Computed values

Task: estimate the HSE06 hybrid DFT result for the In(Ag) defect in Mg13Ag2 [P-1] (substituted fraction x = 1/6).
Answer: energy of substitution 0.3 eV

Q: What does r2SCAN+D3(BJ) give for the V(La)× defect (site 2 of 3) in La3LuO6 [Pm] (30-atom simulation cell) (remark: doubtful)?
A: The total magnetic moment per cell is 3 μ_B.

Task: estimate the optPBE-vdW result for Fe substituting for Ru in BaRu4Sb12 [Im-3] (1 in 8).
Answer: density of states within about 0.4 eV of the Fermi energy 0.598 states/eV per atom, spin polarisation in the vicinity of the Fermi level -11.02 %, total magnetic moment per cell 1.014 μ_B and maximum site-projected spin moment 0.888 μ_B

Task: estimate the HSE06 hybrid DFT result for the Pb(Ga) defect (site 4 of 4) in Ga6AsSb5 [R3] (substituted fraction x = 1/12) (remark: doubtful: it includes the strain energy of another functional's geometry).
Answer: energy of substitution 1.5 eV

Q: What does optB88-vdW give for Pt substituting for Ir in IrGe4 [P3121] (1 in 6)?
A: The density of states within about 0.4 eV of the Fermi energy is 0.226 states/eV per atom.

Q: What does MACE-MPA-0 (machine-learned potential) give for P substituting for N in Zr5Al3N [P63/mcm] (1 in 4)?
A: The energy of substitution is 1.3 eV.

Q: What does PET-OMat-S (machine-learned potential) give for Sc10Bi5Sb3Te2 [Amm2]?
A: The ΔHf is -0.8 eV per atom.

Q: What does AM05 give for Hf2CN [P4/nmm]?
A: The theoretical electronic band gap is 0.0 eV.